We ran optB88-vdW on Al₅GaAs₆ (space group P31m) (remark: doubtful: it includes the strain energy of another functional's geometry) and found that its formation energy per atom is -0.57 eV atom⁻¹.
We ran PBE+U on LaMn2F11 (space group I4/mcm) and found that its formation energy per atom is -3.04 eV atom⁻¹.
When ordered ZrS₁.₅Se₀.₅ (space group P3m1) is calculated with r²SCAN+rVV10, the formation energy per atom is -1.80 eV atom⁻¹.
We ran rSCAN on SrCaAu₄As₄ (space group C2/m) (remark: doubtful: it includes the strain energy of another functional's geometry) and found that its formation energy per atom is -0.52 eV atom⁻¹.
When Fe₂Mn₂Ni (space group I4mm) is calculated with PET-OMat-S (machine-learned potential) (remark: not the ground state), the formation energy per atom is 0.05 eV atom⁻¹.
We ran MACE-MPA-0 (machine-learned potential) on Zr₂TiTaSi₈ (space group P2) and found that its formation energy per atom is -0.50 eV atom⁻¹.
When SrAg2Zn2 (space group I4/mmm) is calculated with LDA, the formation energy per atom is -0.21 eV atom⁻¹.
We ran SevenNet-0 (machine-learned potential) on Hf₂ZrN₂ (space group R3m) and found that its formation energy per atom is -1.48 eV atom⁻¹.
When ordered FeHg₀.₅Cd₀.₅ (space group Fm-3m) is calculated with MACE-MPA-0 (machine-learned potential) (remark: not the ground state), the formation energy per atom is 0.48 eV atom⁻¹.
We ran PET-OMat-S+D3(BJ) (machine-learned potential) on ordered Sb₂Se₀.₅Te₂.₅ (space group R-3m) and found that its formation energy per atom is -0.16 eV atom⁻¹.
We ran PBE+D3(BJ) on NbWS₂Se₂ (space group P-6m2) and found that its formation energy per atom is -0.85 eV atom⁻¹.
We ran SevenNet-0 (machine-learned potential) on PdNiIn (space group P4/nmm) and found that its formation energy per atom is -0.20 eV atom⁻¹.